compound & symmetry & case & functional & remark & ω$_{max}$(Γ) [1/cm] \\
\hline
Cd$_6$Se$_4$TeS & #8 & - & Stillinger-Weber (force field) & without LO-TO splitting & 353 \\
monoclinic nickel diphosphide & - & - & r2SCAN & without LO-TO splitting & 470 \\
Cu2InAlO4 & C2/m & - & r2SCAN & without LO-TO splitting & 724 \\
La$_2$MgO$_4$ & #74 & - & PET-OMAD-S (machine-learned potential) & without LO-TO splitting & 518 \\
LaAlGe2 & P-3m1 & - & HSE06 & without LO-TO splitting & 287 \\
K$_4$PbSe$_2$SnTe$_2$ & Pm & - & r2SCAN & without LO-TO splitting & 219 \\
V$_2$W & #227 & - & PBEsol & without LO-TO splitting & 464 \\
InGaTe2 & P3m1 & -1.2% biaxial strain in the (0001) plane & r2SCAN+D3(BJ) & without LO-TO splitting & 252 \\
Ta$_2$W$_2$C$_3$ & #12 & - & HSE06 & without LO-TO splitting & 747 \\
Pb3Se4 & Pbam & - & LDA & without LO-TO splitting & 163 \\
InBaO$_6$I & #149 & - & PBEsol & without LO-TO splitting & 672 \\
NaLiV2S4 & P-3m1 & on the lattice of NaLiTa2S4 & r2SCAN & without LO-TO splitting & 420 \\
RuW$_2$ & #65 & - & PBEsol & without LO-TO splitting & 217 \\
MoVF$_6$ & #148 & +2.25% uniaxial deformation along [11$\bar{2}$0], cell otherwise fixed & r2SCAN & without LO-TO splitting & 527 \\
PtCoSi$_4$ & #166 & - & HSE06 & without LO-TO splitting & 383 \\
TlAgI$_2$ & #140 & under 4 GPa & r2SCAN & without LO-TO splitting & 147 \\